| crystal | space group | case | method | remark | formation enthalpy [eV] |
|---|---|---|---|---|---|
| Ni4YAs2 | P42/mnm | neutral Ni-on-As antisite defect (NiAs), 28-atom cell, μi = μi(pure element) | HSE | doubtful: it includes the strain energy of another functional's geometry | 2.65 |